Computed values

r2SCAN, of the electrons alone, at long wavelengths predicts that NaLi2F3 [P-62m] has a refractive index anisotropy (Δn) of 0.013 and a refractive index of 1.319.

r2SCAN+rVV10 gives Be1 Cl4 Mg1 [Cmcm] a crystal density of 2.37 g/cm^3, an energy relative to the most stable decomposition products of 49 meV/atom and an atomisation energy per atom of 3.74 eV per atom.

r2SCAN meta-GGA gives Li1 Ru1 Sn4 [I4/mcm] a magnetic moment per atom of 0.00 μB/atom.

rev-vdW-DF2 gives I4 Pb1 Sn1 [C2/m] a V/N of 41.6 Å3/atom.

linear response in PBEsol gives BaPt3Ge [P4mm] an electron-phonon coupling parameter λel-ph of 0.15.

r2SCAN+rVV10 predicts that Ag1 Ge1 Li2 [R-3m] has a spin polarization of the current (negative for minority spin) of 0.0 %, an rms group velocity of electrons at the Fermi energy of 9.25 10⁵ m/s, a minimum plasma frequency over all directions of 2.49 eV, a bulk resistivity times mean free path, ρ0λ of 22.5 10⁻¹⁶ Ω m², a best-axis ρλ product of 17.0 10⁻¹⁶ Ω m² and a ρ × λ (worst-case axis) of 65.6 10⁻¹⁶ Ω m².

r2SCAN meta-GGA predicts that Be3 Cu2 Sr1 [P6/mmm] has a calculated energy band gap of 0.00 eV.

r2SCAN+rVV10 gives Bi4O7 [P-1] a static k value of 34.0.

r2SCAN meta-GGA gives B2 C1 Ir2 U1 [I4/mmm] (wavelength: 633, thickness: 10) a CIE 1976 a,b chroma of 4, a solar absorptance of a flat surface of 47 %, a light transmittance τv of a layer of thickness 10 nm under daylight illumination of 21 %, a bandwidth of hyperbolic dispersion of 0.00 eV and a reflectance difference between polarizations at 633 nm of 6 points.

r2SCAN+rVV10 gives Na2SnBi [P4/mmm] a V/N of 26.6 Å3/atom.

r2SCAN, averaged at 300 K gives As2 Mg1 O4 [P2₁/c] an average effective mass of holes of 5.01 m0.

Boltzmann equation in PET-OMat, on a structure that the potential relaxed and DFT didn't predicts that Ca1 O4 U1 [R-3m] (temperature: 300) has a coherence (tunnelling) conductivity normalised to total κL at 300 K (BTE, MLIP force constants) of 4 %, a 4-phonon scattering normalised by total scattering for heat-transporting modes at 300 K (phonon Boltzmann equation, MLFF) of 5 % and a phonon mean free path at which the normalized cumulative κL reaches 0.5 (BTE with an MLFF, T = 300 K) of 14.3 nm.